Calculated properties

r²SCAN+rVV10 predicts that CuBeSeI in P-4m2 has a calculated band gap of 1.82 eV. r²SCAN gives Ti₃Cu₂Ge₃ in P6₃/mcm a net magnetic moment of 0.00 μB per atom. r²SCAN predicts that Ti3B6H in P31m has a density of 4.42 g/cm³, a cohesive energy of 6.17 eV/atom and a states at Fermi level of 0.225 per eV per atom. r²SCAN predicts that Y₃O₄I in Cmcm has a volume of 17.9 Å³ per atom. r²SCAN+rVV10 gives BaNi₂GeSi in Amm2 a calculated band gap of 0.00 eV. Our DFT code (LDA) predicts that a dilute solid solution of antimony in copper held at 205 °C and +0.4 GPa (remark: positive pressure is hydrostatic tension) has an exchange barrier of 0.489 eV, a solute's relaxation volume of 11.0 Å³, an attempt frequency of 3.57 THz and a log10 of the solute's D in cm²/s of -19.35. VASP (PBEsol with hybrid band edges) gives 10^19 cm⁻³ Be-doped GaAs from growth at 875 °C and anion share 0.8 a log10 of the holes per cm³ of 18.99, an acceptor level of 0.0202 eV, a log10 of the solubility per cm³ of 20.19 and a supersaturation of -0.558 eV. r²SCAN gives Ag3TaS4 in P-43m a net magnetic moment of 0.00 μB per atom.